DFT results

Compound, Space group, Case, Method, Remark, Result, measured
NbSi3C4, P-4m2, -, DFT-PBEsol, -, calculated VBM–CBM gap 0.00 eV, -
Ni5Al3, Cmmm, "-3% biaxial strain in the (001) plane, other dimensions held", EAM (force field), -, E_strain 28.44 meV/atom; average in-plane stress (tensile positive) -14.21 GPa, -
PbGeSi2O8, C2, -, DFT-PBEsol, doubtful, directionally averaged hole effective mass (harmonic mean) 4.174 mₑ, -
MgZnO2, R-3m, -1.6% biaxial strain in the (0001) plane, revPBE, -, calculated VBM–CBM gap 2.45 eV, "Mg0.5Zn0.5O (alloy): band gap = 4.5 eV (film, metastable solid solution)"